DFT results

crystal	symmetry	case	functional	remark	result
Zn at the Σ3 (112) symmetric tilt boundary with a [1-10] tilt axis in fcc copper	-	substitutional (Cu replaced), solute loading 6.39 atoms per nm²	LAK + Landauer transport	the same calculation in r2SCAN missed its lab check on pure metals' clean boundaries; may not be converged	change in specific resistance relative to the clean grain boundary 0.060 fΩ m²; specific resistance 0.169 fΩ m²; mean electron reflection probability 16.0 %; area-normalized Landauer conductance 0.9455 ×10¹⁵ S/m²
SiHMe3 adsorbed on bare TiN(100)	-	coverage 0.86 per nm², intact	r2SCAN+rVV10	-	E$_{def}$,surf 0.02 eV; ΔE$_{def}$ of the adsorbate 0.06 eV; interaction energy (E$_{int}$) of the distorted fragments, adsorbate and surface -0.81 eV; nonlocal vdW term of the adsorption energy -0.39 eV
La-doped polar orthorhombic ZrO$_2$ (Pca2₁) with La on 12.5% of cation sites and charge-compensating vacancies on 3.12% of O sites	-	(001) film, +2% biaxial strain, one Zr$_{28}$La$_4$O$_{62}$ SQS	r2SCAN+rVV10	the polar phase is strongly distorted	cell volume divided by the number of cation sites 36.20 Å³; mean displacement of the anions along the polar axis from the cubic fluorite positions 0.164 Å; average biaxial film stress σ$_f$ (compressive negative) 6.7 GPa
a-SiO$_2$ (F coverage: 4.1 nm⁻²)	-	reaction Ru(tmm)(CO)3 → Ru(tmm)(CO)2* + CO (Ru(tmm)(CO)3 = tricarbonyl(trimethylenemethane)ruthenium), 1.45 nm² periodic slab model	r2SCAN+rVV10	not checked against measurements; one patch of a glass that a learned potential made; the slab has a lower form	E(adsorbed products) − E(separated reactants) 1.16 eV; reaction energy from the separated reactants to the separated products 1.31 eV; by-product desorption energy 0.16 eV
ordered Hf$_{0.5}$Zr$_{0.5}$O$_2$	Pc	sodium interstitial migration, an ordered alloy, path: the lowest for long-range travel along one line, charge +1	r²SCAN	not checked against measurements	activation energy for migration 2.21 eV
SiN* decomposition to N* and Si* over the silicon-terminated (111) facet of C54 TiSi$_2$	-	-	optB88-vdW//rev-vdW-DF2	the same calculation in rev-vdW-DF2 missed its lab check	forward activation barrier from the adsorbed reactant 0.57 eV
gaseous CoH(CO)3	-	name: tricarbonylhydridocobalt	B2GP-PLYP-D3(BJ)//ωB97X-D3(BJ)	not checked against measurements; the double hybrid and the other functionals disagree	vertical ionization potential 8.61 eV; AIE 8.60 eV
two H at a single O vacancy site in amorphous In Ga Zn oxide with In, Ga and Zn in the atomic ratio 1:3:2	-	Fermi level at E$_c$, μ referenced to ½E[O$_2$] and ½E[H$_2$]	r²SCAN	a learned potential made the glass; not checked against measurements	site-to-site standard deviation of the formation energy in charge state +2 0.47 eV; site-to-site standard deviation of the formation energy in charge state 0 0.27 eV
m-HfO$_2$(-111), clean surface	-	ligand transfer O* + Hhfac → O-H* + hfac*, which hands hfac to a top Hf atom (originally bonded to 6 O), in-plane supercell area: 1.31 nm2	r2SCAN+rVV10	-	length of the O–Hf bond formed in the reaction, in the product geometry 2.23 Å; length of the H–O bond formed in the reaction, in the product geometry 0.97 Å
an adlayer of cod on Ir(211)	-	1.82 nm² cell, cod: 1,5-cyclooctadiene	RPBE//rev-vdW-DF2	not checked against measurements; a forced packing, past saturation	mean adsorption energy per adsorbate at 3.8 per nm² (negative values mean binding) 0.63 eV
bare Si(100), with buckled dimers (p(2×2))	-	surface Si atom (bonded to 3 Si, and to Hf of the adsorbate; 0.3 Å below the adsorbate-free surface's top heavy atom) beside the adsorbed product of the step HfCp(NMe2)3 → Hf(C5H5)(NMe2)2* + NMe2*, coverage 0.85 per nm²	r2SCAN+rVV10	the product may have lower forms	smallest bond length d(Si–Si) 2.34 Å; Si-Si bond length (max) 2.39 Å; length of the Si-Hf bond to the adsorbed species 2.64 Å
5-layer stack of BN in Ab Ca Ab Ca Ac stacking	-	stacking written from the bottom layer up, anion sites capitalized	r2SCAN+rVV10	not checked against measurements	conduction band edge at M with respect to the vacuum level above the slab -1.183 eV; share of the CBM partial charge density in layer 1 from the bottom 6 %; share of the CBM partial charge density in layer 2 from the bottom 17 %; share of the CBM partial charge density in layer 3 from the bottom 48 %; share of the CBM partial charge density in layer 4 from the bottom 23 %; share of the CBM partial charge density in layer 5 from the bottom 6 %
an O vacancy holding one H in amorphous In-Zn oxide (In:Zn = 1:1)	-	mean over sites, Fermi level at the conduction band minimum, against ½O2 and ½H2	DD-PBE0	a learned potential made the glass; not checked against measurements	defect formation energy, q = +1 2.86 eV
isolated Fe⁰–Ir⁰ atom pair	-	lowest of the calculated electronic states	scalar-relativistic r2SCAN	-	ΔE from the lowest to the next-lowest electronic configuration found at R = 0.7 Å 0.44 eV; ΔE from the lowest to the next-lowest electronic configuration found at R = 0.8 Å 0.75 eV; ΔE from the lowest to the next-lowest electronic configuration found at R = 0.9 Å 0.58 eV; ΔE from the lowest to the next-lowest electronic configuration found at R = 1 Å 0.25 eV; ΔE from the lowest to the next-lowest electronic configuration found at R = 1.1 Å 0.13 eV; ΔE from the lowest to the next-lowest electronic configuration found at R = 1.2 Å 0.41 eV
wurtzite ZnO	P63mc	Cu on Zn's site next to interstitial H, charge +1, spin 1/2, about Cs symmetry, nucleus: Zn with 4 O at 1.96 to 1.98 Å, 3.37 Å from the atom with the most spin, mean of 2 alike	DD-PBE0 on HSE06 geometries	the isotropic part lacks core polarization	isotropic part of the zinc-67 hyperfine coupling -1.70 MHz; axial hyperfine parameter b(⁶⁷Zn) (where A∥ = a + 2b) 0.24 MHz
NH$_2$ adsorbed on θ-CuAl$_2$(001) with Al termination	-	-	rev-vdW-DF2	-	minimum adsorbate–surface N–Al distance 1.98 Å; adsorbate N–H bond length 1.03 Å
isolated Fe⁰–As⁰ atom pair	-	classical trajectories on the repulsive branch of the lowest potential curve found, As impinging on stationary Fe, laboratory impact energy	scalar-relativistic r2SCAN	not checked against measurements	nuclear stopping cross section at 234 eV 417 eV Å²; nuclear stopping cross section at 702 eV 786 eV Å²; nuclear stopping cross section at 2342 eV 1380 eV Å²; nuclear stopping cross section at 7025 eV 2090 eV Å²
the gas-phase dissociation AlHF → AlH + F	-	-	ωB97M-V//ωB97X-D3(BJ)	not checked against measurements	dissociation energy at 0 K 5.12 eV
the gas-phase dissociation Ta(O)H2⁻ → TaH2 + O⁻	-	-	ωB97M-V//ωB97X-D3(BJ)	not checked against measurements; a ground state's spin is unsure; spin-contaminated	dissociation energy D_0 8.23 eV
rutile SnO$_2$	-	titanium on the tin site	HSE06	a charge may not be stable; the carriers may be the host's own; a further charge may be stable; this method missed its lab check	maximum stable charge state 2 e
gaseous BCl2(SMe)	-	name: dichloro(methanethiolato)borane	ωB97M-V//ωB97X-D3(BJ)	-	contribution of sulfur 3p atomic orbitals to the molecular orbital that loses an electron on vertical ionization 75 %; contribution of chlorine 3p atomic orbitals to the molecular orbital that loses an electron on vertical ionization 13 %; contribution of hydrogen 1s atomic orbitals to the molecular orbital that loses an electron on vertical ionization 5 %; contribution of boron 2p atomic orbitals to the molecular orbital that loses an electron on vertical ionization 4 %; r$_{rms}$ of the orbital vacated on vertical ionisation 1.7 Å
one Al atom on a free-standing trigonal-prismatic (1H) MoS$_2$ monolayer missing two adjacent S atoms from its upper face	-	-	RPBE on r2SCAN+rVV10 geometries	the same calculation in r2SCAN+rVV10 missed its lab check	binding energy at the most stable site, relative to the free atom (positive = bound) 2.16 eV; energy at the top of the pass-through barrier, relative to the atom far from the sheet 0.68 eV; energy at the global minimum site vs. adatom on the pristine sheet -1.17 eV; energy relative to an adatom on the pristine sheet at the transition state for passing through 1.68 eV
Si substituting for Al at the Σ5 (310)[001] symmetric tilt grain boundary in L1_2-Al$_3$Sc	-	1.06 nm² per solute atom	PBEsol	not checked against measurements	solute-induced change in the work of separation per solute atom in the Rice-Wang model, lowest-energy site on either fracture surface (negative = embrittling) -0.17 eV
AlTiN$_2$	I4$_1$/amd	oxygen interstitial defect, O_N plus the kicked-out N atom, p_O$_2$ = 1 bar, competing compounds not considered	r2SCAN+rVV10 on rescaled r2SCAN geometries	not checked against measurements	common logarithm of the equilibrium O-to-host atom ratio in solid solution at 100 °C -11.3; common logarithm of the equilibrium O-to-host atom ratio in solid solution at 400 °C -8.4; common logarithm of the equilibrium O-to-host atom ratio in solid solution at 800 °C -7.0
ion-pair process e⁻ + GaCl(NH$_3$) → [GaCl]⁻ + [NH$_3$]⁺ + e⁻ (gas phase)	-	-	CCSD(T)//ωB97X-D3(BJ)	not checked against measurements	thermochemical onset at 0 K 10.31 eV
GaN	-	defect pair of tin on the gallium site and oxygen on the nitrogen site, charge 0, atom: O with 3 Ga at 1.89 to 1.91 Å, part of the defect	HSE06 ΔSCF on r2SCAN geometries	such values missed their lab check	O 1s core-level binding energy shift relative to substitutional O on the N site in charge state +1 -2.05 eV
the reaction CHOH* → HCO* + H* on Si-terminated hexagonal MoSi2(10-11)	-	-	optB88-vdW//rev-vdW-DF2	the same calculation in rev-vdW-DF2 missed its lab check	forward activation barrier from the adsorbed reactant 0.72 eV
amorphous Ga-Zn-O with Ga:Zn = 5:1	-	Ga atom (bonded to 4 O; 3.43 Å from the defect) at an O vacancy holding one H (charge +1; as H on metal; the missing O was bonded to 3 Ga; nearest metals Ga at 1.8 Å, Ga at 2.2 Å, Ga at 2.4 Å, Ga at 3.3 Å and Ga at 3.5 Å)	HSE06 on r2SCAN geometries	such values missed their lab check; a learned potential made the glass	⁷¹Ga quadrupole coupling constant (C_Q) 21.4 MHz
gas-phase reaction SeEt2 → SeHEt + C2H4	-	-	CCSD(T)//PBE0-D3(BJ)	not checked against measurements	single-step barrier height in enthalpy at 298 K 250.6 kJ/mol
elementary step Mo(CO)$_2$* → Mo(CO)* + CO* on the Mo/N termination of β-Mo$_2$N(001)	-	-	harmonic transition-state theory on rev-vdW-DF2	this method missed its lab check on barriers; the saddle has no imaginary mode on a rigid slab	log10 of the backward rate constant in site⁻¹ s⁻¹ at 300 °C and unit coverages 11.0
zinc-blende AlAs	F-43m	Be on Al's site	r²SCAN	-	Bader charge of the Be atom in charge state -1 1.58 e
amorphous In-Zn-O with In:Zn = 1:5	-	Zn atom (bonded to 4 O; 2.28 Å from the defect) at interstitial H (charge -1; as H on metal; nearest metals Zn at 1.7 Å, Zn at 1.9 Å, Zn at 2.3 Å, Zn at 2.6 Å and Zn at 3.1 Å)	HSE06 on r2SCAN geometries	such values missed their lab check; a learned potential made the glass; usually not the lowest form at this charge	C_Q (e²qQ/h) of ⁶⁷Zn 12.8 MHz